Formula  Space group  System  Theory  n-type DOS effective mass m_d* from non-SOC HSE06 bands [mₑ]
Ga2HgSe2Si6  P-3m1  carriers: electrons  HSE06 without spin-orbit coupling, at 300 K  2.14